Calculated properties

At the PBEsol+DMFT level, Ni4Co2FeMn [Pmm2] shows a largest lasting magnetic moment of any d shell in the paramagnetic regime of 3.425 Bohr magnetons and a maximum instantaneous local moment of a d shell of 3.610 Bohr magnetons.